First-principles data

Experiment gives CdO (Fm-3m) a smallest direct gap of 2.22 eV (polycrystal, optical, degenerate n-type, annealed at 800 C, Burstein shifted, photocurrent spectroscopy). At the LDA level, the hexagonal cadmium monoxide(0001) surface (P6_3/m, hexagonal) (7.4 Å film) shows a computed smallest direct gap of 1.094 eV.
At the BLYP level, CaAg2SiSe4 (I222) shows a computed smallest direct gap of 0.946 eV.